Computed values

the reaction AlCl3* → AlCl2* + Cl* on Al/Rh-terminated RhAl(110) precovered with 15.8 Al per nm², 1.01 nm² cell
functional: rev-vdW-DF2
remark: the surface itself rearranges
Al-Cl separation at the saddle point for the dissociating bond: 3.14 Å
magnitude of the imaginary frequency at the transition state in the rigid-slab approximation: 63 cm-1
Q$_{ads}$^TS (Bader, net): -1.37 e
zero-point energy correction to the forward activation energy: -0.02 eV

cleavage of chlorine from surface-bound AlH(CH$_3$)Cl, with AlH(CH$_3$) and Cl both staying adsorbed, on NiAl(100) terminated by aluminum
functional: rev-vdW-DF2
Al-Cl separation at the saddle point for the dissociating bond: 3.20 Å
magnitude of the imaginary frequency at the transition state in the rigid-slab approximation: 93 cm-1
Q$_{ads}$^TS (Bader, net): -1.42 e
zero-point energy correction to the forward activation energy: -0.02 eV